Simulation summary

compound; symmetry; case; theory; remark; substitutional energy [eV]
Ge5 Se1 Sn1 Te5; Pm; Bi-on-Sn substitution, site fraction 1/4; r2SCAN+rVV10; doubtful: it includes the strain energy of another functional's geometry; 0.77
A15 Nb3Si; Pm-3n; Ru substituting for Nb, 1 in 24; r2SCAN+rVV10+SOC; -; -0.82